SrCa3Pb6Ga2 (space group No. 160) by HSE06 => computed VBM–CBM gap 0.00 eV